Simulation summary

Q: What does r2SCAN+rVV10 give for adsorption of B2H6 on Ta-terminated θ-TaN(0001) (bare) (coverage 1.12 per nm², reacted: split into BH (on Ta), 3 × H (on Ta) and BH2 (on Ta), 5 B-H bonds opened) (remark: the surface is metastable, as it has a lower form)?
A: The shortest B-Ta bond length between adsorbate and surface is 2.15 angstrom and the shortest H-Ta bond length between adsorbate and surface is 1.94 angstrom.